We ran r2SCAN on K4Al3Si3O12Cl in P-43n and found that its average Bader volume per K atom is 20.3 Å^3, its average Bader volume per Al atom is 3.5 Å^3, its average Bader volume per Si atom is 2.8 Å^3, its average Bader volume per O atom is 18.9 Å^3 and its average Bader volume per Cl atom is 41.8 Å^3.

We ran r2SCAN on tetragonal CoIr₄Ga₃ in #139 and found that its ΔH_f is -0.34 eV/atom.

We ran r2SCAN on tetragonal HfTiCu₃ in #129 and found that its C_abs/V of a small sphere in water (400–700 nm) is 14 μm²/μm³ and its C_abs/V of a small sphere in water (700–1350 nm) is 4.5 μm²/μm³.

We ran r2SCAN on orthorhombic CaMg₇Zn₅ in #44 and found that its average Bader volume per Ca atom is 15.9 Å^3, its average Bader volume per Mg atom is 9.5 Å^3 and its average Bader volume per Zn atom is 32.3 Å^3.